Formula	Space group	Functional	Result
Cs₂Ta(O₂)F₅	P1, #1	derived from HSE06, and from the study of self-trapping (r2SCAN+rVV10, with the carrier's self-interaction removed)	calculated band gap less the depth of the self-trapped hole's level 2.36 eV
LiBeSb	P63mc	r2SCAN	density 4.50 g/cm³; energy above competing phases 7 meV/atom; cohesive energy 2.98 eV/atom